{"formula": "HfW2C3", "sg": "P-3m1", "xc": "SevenNet-l3i5 (machine-learned potential)", "formation enthalpy [eV atom⁻¹]": -0.27}